Simulation summary

DFT-r2SCAN predicts that IrNPdSr<sub>2</sub> in P4/mmm has a formation energy of -0.65 eV per atom.
DFT-r2SCAN gives AuInScY in F-43m a formation energy of -0.67 eV per atom.